DD-PBE0 run on interstitial H in amorphous Ga-Sn-O with an Ga/Sn atomic ratio of 1/1, site mean (remark: a learned potential made the glass; leaves out levels buried in the valence band, so may be too shallow) finished: filled Kohn-Sham level of H relative to the conduction band minimum (charge -1) = -2.93 eV
HSE06 run on interstitial H in amorphous In-Y-O with an In/Y atomic ratio of 5/1, site mean (remark: a learned potential made the glass; probably too shallow; leaves out levels buried in the valence band, so may be too shallow) finished: filled Kohn-Sham level of H relative to the conduction band minimum (charge -1) = -1.92 eV